First-principles data

At the PBEsol level, an uncharged 180° domain wall in an SnS-type monolayer of Ge2SSe (Ge and S above, Ge and Se below) (started on a row with an upper metal, two walls per 10 cells) (remark: not checked against measurements; the wall may be at a saddle, and functionals differ widely) shows a wall line energy γDW (negative values indicate a preference for stripes) of 49.02 meV/Å, a domain-wall width estimated from the steepest between-row gradient of 8.8 angstrom and a maximum polar displacement within a domain as a fraction of the single-domain value of 0.97.
At the PBEsol level, an uncharged 180° domain wall in an SnS-type monolayer of SnGeTe2 (Ge and Te above, Sn and Te below) (started on a row with a lower metal, two walls per 10 cells) (remark: not checked against measurements; the wall may be at a saddle, and functionals differ widely) shows a wall line energy γDW (negative values indicate a preference for stripes) of 20.08 meV/Å, a domain-wall width estimated from the steepest between-row gradient of 10.3 angstrom and a maximum polar displacement within a domain as a fraction of the single-domain value of 0.95.
At the r²SCAN+rVV10 level, an uncharged 180° domain wall in an NbOI2-type monolayer of NbOFCl (F above, Cl below) (started within a pair of chains, two walls per 2 cells) (remark: not checked against measurements; the wall may be at a saddle, and functionals differ widely) shows a wall line energy γDW (negative values indicate a preference for stripes) of -0.41 meV/Å and a maximum polar displacement within a domain as a fraction of the single-domain value of 1.02.